DFT results

1. Co(0001) (clean surface), Mo atom (in ClMoO2; bonded to 2 O and Cl, and to Co of the surface) of the adsorbed product of the step MoO2Cl2 → MoO2Cl* + Cl*, adsorption density 1.19 nm⁻²: RPBE ΔSCF on r2SCAN+rVV10 geometries (remark: not checked against measurements; the product may have lower forms; less sure for a transition metal in a compound) core-level Mo 3d5/2 binding-energy shift (relative to Mo bonded to 2 O and 2 Cl in gaseous MoO2Cl2, after adding the adsorbate-free surface's work function) -5.13 eV